First-principles data

According to PET-OMAD-S+D3(BJ) (machine-learned potential), Si2N2O (Cmc21) has a lowest zone-center optical phonon frequency (negative if imaginary) of 173.9 cm-1.
According to RPBE, MnRuO₃ (R3c) (-2% biaxial strain in the (0001) plane) has a net magnetic moment μ of 0.60 μB per atom.
According to PBE, HfZrRe₂Si₂ (Amm2) (-0.75% uniaxial strain along [100]) has an a of 6.784 Å, a b lattice parameter of 12.12 Å, a lattice constant c of 6.994 Å, a volumetric mass density of 12.10 g/cc, an average distance from each atom to its closest neighbor of 2.590 Å and a shortest Zr–X distance (X in the first shell) of 2.719 Å.
When AgBiS2 (phase not stated) is measured, the formation enthalpy is -118.6 kJ/mol, or -0.3073 eV/atom (298 K, EMF). According to vdW-DF-C09, AgBiS₂ (Amm2) has a formation energy from the elements of -0.29 eV per atom.
At the PBEsol level, ordered Zr₀.₅Ti₀.₅O₂ (P2/c) shows an average volume per atom of 12.7 A^3/atom.
At the LDA (VWN) level, TiMoCo₄ (F4̄3m) shows a net magnetic moment μ of 0.00 μB per atom.
According to PET-OMat-S (machine-learned potential), ordered In₀.₈₇₅Al₀.₁₂₅N (P4̄2m) has an average volume per atom of 15.3 A^3/atom.
According to PBE, SnGe₂Pb₂ (R3m) has a formation energy from the elements of 0.22 eV per atom.